First-principles data

crystal & symmetry & system & theory & remark & result \\
\hline
electron-attachment-induced fragmentation of vapor-phase SnH$_2$Br$_2$ into SnHBr$_2$⁻ and neutral H & - & - & B2GP-PLYP-D3(BJ)//ωB97X-D3(BJ) & not checked against measurements & thermochemical threshold E$_{th}$(0 K) -0.42 eV \\
baddeleyite-type HfO$_2$ & - & H$_{i}$-Si$_{Hf}$ complex, charge state +1, C1 symmetry & r2SCAN & - & hydrogen–oxygen bond distance in the defect center 0.986 Å; H...O separation between the hydrogen of the defect and the closest acceptor it points towards 1.735 Å; average distance between the defect Si atom and 3 neighboring O atoms 1.641 Å; net spin magnetic moment 0 μB \\
Pb2ZrTiO6 & R3m & Ce on Pb's site, on the 3a site with 9 O neighbours at a mean 2.77 Å & HSE06 & not checked against measurements & no-phonon line energy for electron trapping by the defect in charge state +2 2.83 eV; reorganization energy for electron capture by the q = +2 defect 1.29 eV; mean phonon energy of the q → q − 1 electron-capture transition with q = +2 59 meV; classical barrier height E$_b$ for radiationless electron capture at defect charge +2 0.46 eV; free-to-bound emission peak (radiative electron capture, initial q = +2) 1.54 eV; FWHM at 300 K of the luminescence from electron capture by a centre of charge +2 0.72 eV \\
electron attachment to an isolated SiH$_2$(SH) molecule with dissociation into neutral SiH$_2$ and the SH⁻ anion & - & - & CCSD(T)//ωB97X-D3(BJ) & not checked against measurements & thermochemical threshold E$_{th}$(0 K) 0.55 eV \\
Si(100)-(2×1), with one H on each dimer atom & - & N atom (in C9H17HfN2; bonded to 2 C and Hf; one of 2 alike) of the adsorbed product of the step Si-H* + HfCp(NMe2)3 → Si-Hf(C5H5)(NMe2)2* + HNMe2, coverage 0.85 per nm² & r²SCAN+rVV10 & the product may have lower forms & minimum bond distance r$_{min}$(N–C) 1.44 Å; maximum N–C bond length 1.45 Å; interatomic distance between bonded N and Hf atoms 2.02 Å; Δz above the uppermost heavy atom of the adsorbate-free surface 3.1 Å \\
ZnO & P63mc & I1 stacking fault on (0001), under 3% tensile strain along the plane's normal, counting the work against that constant stress, repeated every 51 Å & r2SCAN & not checked against measurements & calculated bandgap narrowing 0.014 eV; valence band maximum relative to that of the perfect crystal 0.007 eV; conduction band offset relative to the perfect crystal (positive upward) -0.007 eV \\
InGaZnO$_4$ in the amorphous state & - & Zn atom (with a share of the trapped electrons; neighbours O at 1.96, 2.01 and 2.12 Å; nearest metal Ga at 2.35 Å; 2.63 Å from the defect) at interstitial H (charge -1; as a hydroxyl; nearest metals Zn at 2.3 Å, Zn at 2.5 Å, Ga at 2.6 Å, Zn at 2.6 Å and Ga at 2.7 Å) & LAK ΔSCF on r²SCAN geometries & not checked against measurements; a learned potential made the glass; metals trap two of the electrons, and in HSE06 such forms are almost never as stable as charge +1; without the cell's charged background, about 0.2 eV higher per unit of positive charge & Zn 2p core-level binding energy shift relative to the Zn average in the defect-free film -0.14 eV \\
amorphous HfO$_2$/monolayer WS$_2$ stack & - & O atom (bonded to 1 H at 0.96 Å and 2 Hf at 2.12 to 2.18 Å; 1.2 Å into the amorphous HfO2 from the interface) in a stack & r²SCAN ΔSCF on HSE06+D3(BJ) geometries & atoms' shifts narrowly missed their lab check; one small model of the interface & core-level shift (CLS) of O 1s from its mean binding energy at interior sites of the amorphous HfO$_2$ 1.58 eV \\